Computed values

## trigonal lanthanum yttrium aluminum oxide LaYAl2O6 (P-3m1, #164)
DFT (PBEsol) results
electron effective mass: 0.40 m_e

## monoclinic manganese cobalt arsenide MnCoAs4 (P2/m, #10), (001) in-plane biaxial strain of +2%, no out-of-plane cell relaxation
DFT (PBEsol) results
mean distance to the nearest neighbour: 2.376 Å
shortest distance from As to its first shell of neighbours: 2.376 Å
longest distance from As to its first shell of neighbours: 2.554 Å